Calculated properties

formula & symmetry & system & functional & remark & result \\
\hline
monoclinic HfO2 & - & Pd-for-Hf substitution, total magnetic moment 0 μB for q = -2 and 1 μB for q = -3 & DD-r2SCAN & such values missed their lab check & energy released on relaxing charge state -2 from the equilibrium geometry of charge state -3 to its own 1.39 eV; electron–phonon coupling strength (Huang–Rhys factor) in charge state -2, from the geometry of charge state -3 27; effective mode energy in charge state -2, one-dimensional -2/-3 configuration coordinate 46 meV; energy released on relaxing charge state -3 from the equilibrium geometry of charge state -2 to its own 1.37 eV; electron–phonon coupling strength (Huang–Rhys factor) in charge state -3, from the geometry of charge state -2 30; effective mode energy in charge state -3, one-dimensional -2/-3 configuration coordinate 41 meV \\
α-quartz SiO2 & P3_221 & C-for-O substitution, total magnetic moment 0 μB for q = +2 and 1 μB for q = +1 & HISS & one charge is never the lowest (negative U); such values missed their lab check & energy released on relaxing charge state +2 from the equilibrium geometry of charge state +1 to its own 1.63 eV; electron–phonon coupling strength (Huang–Rhys factor) in charge state +2, from the geometry of charge state +1 24; effective mode energy in charge state +2, one-dimensional +2/+1 configuration coordinate 62 meV; energy released on relaxing charge state +1 from the equilibrium geometry of charge state +2 to its own 1.64 eV; electron–phonon coupling strength (Huang–Rhys factor) in charge state +1, from the geometry of charge state +2 23; effective mode energy in charge state +1, one-dimensional +2/+1 configuration coordinate 63 meV \\
beta-Si3N4 & - & Se-for-N substitution, 3-fold Si-coordinated N site, mean distance 1.73 Å, total magnetic moment 1 μB for q = 0 and 0 μB for q = -1 & DFT (r2SCAN) & one charge is never the lowest (negative U); such values missed their lab check & energy released on relaxing charge state 0 from the equilibrium geometry of charge state -1 to its own 1.21 eV; electron–phonon coupling strength (Huang–Rhys factor) in charge state 0, from the geometry of charge state -1 26; effective mode energy in charge state 0, one-dimensional 0/-1 configuration coordinate 41 meV; energy released on relaxing charge state -1 from the equilibrium geometry of charge state 0 to its own 1.31 eV; electron–phonon coupling strength (Huang–Rhys factor) in charge state -1, from the geometry of charge state 0 26; effective mode energy in charge state -1, one-dimensional 0/-1 configuration coordinate 46 meV \\